At the r2SCAN level, an O atom (bonded to 2 In, 1 Ga and 1 Zn; to 1 In, 1 Ga and 1 Zn without the defect; 3.67 Å from the defect) at an O vacancy holding one H (charge -1; as H on metal; the missing O was bonded to 1 In and 3 Zn; nearest metals In at 1.6 Å, In at 1.8 Å, Zn at 2.0 Å, Zn at 3.6 Å and In at 3.9 Å) in amorphous InGaZnO4 (cooled at 270 K/ps) (remark: not checked against measurements; a learned potential made the glass; metals trap two of the electrons, and in HSE06 such forms are almost never as stable as charge +1; includes a lasting rearrangement of the glass; without the cell's charged background, about 0.2 eV higher per unit of positive charge; with the core hole its sign may differ) shows an initial-state O 1s binding-energy shift (relative to its element's mean in the defect-free film) of 0.55 eV and an initial-state O 1s binding-energy shift (relative to the same atom without the defect) of 0.52 eV.